Simulation summary

Task: estimate the r²SCAN+rVV10 result for the reaction C2H2(g) → C2H2* (addition to dangling bonds; one C atom bonds to the bare site) at a bare Si atom on 4H-SiC(11-20) that is otherwise covered with H (H on an adjacent C, 1.07 nm² surface cell) (remark: the saddle covers only part of the step; the saddle may be that of another motion).
Answer: d(C–Si) at the TS (bond formed) 3.29 Å and lower-bound estimate of the transition structure's imaginary frequency 144 cm⁻¹